Simulation summary

Calculations on Na3InCl6 [P-31c] with r2SCAN+rVV10 yield an average frequency weighted by the Na partial VDOS of 155 1/cm, an average frequency weighted by the In partial VDOS of 132 1/cm and an average frequency weighted by the Cl partial VDOS of 158 1/cm.

Calculations on RbCuThS₃ [Cmcm] with r2SCAN+rVV10 yield an average frequency weighted by the Rb partial VDOS of 76 1/cm, an average frequency weighted by the Cu partial VDOS of 114 1/cm, an average frequency weighted by the Th partial VDOS of 104 1/cm and an average frequency weighted by the S partial VDOS of 232 1/cm.

Calculations on Mg3Si2O5(OH)4 [P63cm] with r2SCAN+rVV10 yield an average frequency weighted by the Mg partial VDOS of 350 1/cm, an average frequency weighted by the H partial VDOS of 1645 1/cm, an average frequency weighted by the Si partial VDOS of 590 1/cm and an average frequency weighted by the O partial VDOS of 492 1/cm.

Calculations on Ni5SnO4(BO3)2 [Pnma] with r2SCAN+U yield an average frequency weighted by the Ni partial VDOS of 226 1/cm, an average frequency weighted by the Sn partial VDOS of 215 1/cm, an average frequency weighted by the B partial VDOS of 889 1/cm and an average frequency weighted by the O partial VDOS of 498 1/cm.